{"formula": "La₂Rh₄ZnSb₃", "sg": "P4̄m2", "case": "Mössbauer hyperfine parameters of 121Sb", "xc": "r2SCAN meta-GGA", "mean isomer shift δ with respect to InSb [mm/s]": 2.14}
{"formula": "CuSbAsTe", "sg": "R-3m", "xc": "r²SCAN+rVV10", "theoretical density [g/cm3]": 6.22}
{"formula": "Sr2CuO2F2", "sg": "I4/mmm", "xc": "r²SCAN+U", "average volume of strontium atoms by Bader partitioning [Å^3]": 16.7, "average volume of copper atoms by Bader partitioning [Å^3]": 9.2, "average volume of oxygen atoms by Bader partitioning [Å^3]": 12.0, "average volume of fluorine atoms by Bader partitioning [Å^3]": 16.3}
{"formula": "Sr₂PtGa₃", "sg": "Fmmm", "xc": "r2SCAN meta-GGA", "spectral position of the reflectivity minimum [nm]": 390, "reflectance at the local minimum of the reflection spectrum [%]": 26}
{"formula": "Pt₂AgIn₂", "sg": "P4/mbm", "xc": "r2SCAN meta-GGA", "5d-projected local density of states at the Fermi level per eV per platinum atom": 0.24, "4d-projected local density of states at the Fermi level per eV per silver atom": 0.040, "5s-projected local density of states at the Fermi level per eV per indium atom": 0.065, "5p-projected local density of states at the Fermi level per eV per indium atom": 0.31}
{"formula": "Mg₃Au₂Sn", "sg": "P4/mmm", "xc": "r2SCAN meta-GGA", "CIELAB lightness L*": 93, "a* (CIELAB colour)": 3, "CIELAB b*": 1, "C*ab": 3}
{"formula": "KZr2Te6", "sg": "Amm2", "xc": "r²SCAN+rVV10", "unscreened plasma energy of the conduction electrons [eV]": 4.00, "minimum principal-axis bare plasma energy ħω_p,min [eV]": 0.42, "energy of the lowest plasmon mode [eV]": 15.05, "onset of interband transitions [eV]": 0.45, "solar absorptance αs (opaque) [%]": 59, "VLT (10 nm film) [%]": 53}
{"formula": "BaCaPCl", "sg": "R3m", "xc": "r²SCAN+rVV10", "Vzz at the Ba nucleus [×10²¹ V/m²]": 0.90, "asymmetry parameter η of the Ba EFG tensor": 0.00, "Ba quadrupolar coupling constant CQ (absolute value) [MHz]": 5.14, "highest ν_NQR(Ba) [MHz]": 2.57, "Vzz at the Ca nucleus [×10²¹ V/m²]": 2.62, "asymmetry parameter η of the Ca EFG tensor": 0.00}
{"formula": "Sc₈CAs₃S₃", "sg": "R3̄m", "xc": "r2SCAN meta-GGA", "Vzz at the C nucleus [×10²¹ V/m²]": -0.12, "asymmetry parameter η of the C EFG tensor": 0.00, "Vzz at the As nucleus [×10²¹ V/m²]": 1.68, "asymmetry parameter η of the As EFG tensor": 0.90, "As quadrupolar coupling constant CQ (absolute value) [MHz]": 12.7, "highest ν_NQR(As) [MHz]": 7.13}
{"formula": "cubic K₂SnCl₆", "xc": "r²SCAN+rVV10", "elastic stiffness C11 [GPa]": 28.9, "elastic stiffness C12 [GPa]": 15.3, "elastic stiffness C44 [GPa]": 13.5}
{"formula": "BaAu₃In₃", "sg": "Pmmn", "xc": "r2SCAN meta-GGA", "spectral position of the reflectivity minimum [nm]": 550, "reflectance at the local minimum of the reflection spectrum [%]": 57}
{"formula": "Ta3CoAl2N", "sg": "Fd-3m", "xc": "r2SCAN meta-GGA", "Co quadrupolar coupling constant CQ (absolute value) [MHz]": 47.2, "highest ν_NQR(Co) [MHz]": 10.1, "Vzz at the Al nucleus [×10²¹ V/m²]": 0.50, "asymmetry parameter η of the Al EFG tensor": 0.07, "Al quadrupolar coupling constant CQ (absolute value) [MHz]": 1.78, "highest ν_NQR(Al) [MHz]": 0.532}
{"formula": "Sc4C2SbSe", "sg": "P-6m2", "xc": "r2SCAN meta-GGA", "plasma frequency [eV]": 3.26, "√⟨v_F²⟩ [×10⁵ m/s]": 6.60, "interconnect figure of merit ρλ [×10⁻¹⁶ Ω m²]": 37.0, "minimum plasma frequency [eV]": 0.60, "largest intraband plasma frequency [eV]": 3.98, "product of bulk resistivity and mean free path (ρ0λ) along the optimal axis [×10⁻¹⁶ Ω m²]": 25.7}
{"formula": "BaZnBi2", "sg": "I4/mmm", "xc": "r²SCAN+rVV10", "unscreened plasma energy of the conduction electrons [eV]": 3.69, "minimum principal-axis bare plasma energy ħω_p,min [eV]": 0.65, "energy of the lowest plasmon mode [eV]": 11.51, "solar absorptance αs (opaque) [%]": 51, "VLT (10 nm film) [%]": 34, "hyperbolic bandwidth [eV]": 1.07}
{"formula": "ScCu2Ga2", "sg": "Immm", "xc": "r2SCAN meta-GGA", "incompressibility [GPa]": 107}
{"formula": "Li₂CuMgF₆", "sg": "P1", "xc": "r2SCAN meta-GGA", "local magnetic moment on Cu [μ_B]": 0.79}